First-principles data

With HISS, we obtain for F on O's site in amorphous InGaZnO4 (at an O site originally bonded to Ga at 1.86 Å, In at 2.17 Å, Zn at 2.18 Å, Zn at 2.19 Å) (remark: a learned potential made the glass; not checked against measurements; one site in one model) a reaction energy for filling the oxygen vacancy with ½F2 (charge state 0 → +1, Fermi level at the CBM, negative if favorable) of -4.54 eV and a reaction energy for filling the oxygen vacancy with ½F2 (charge state +2 → +1, Fermi level at the CBM, negative if favorable) of -5.32 eV.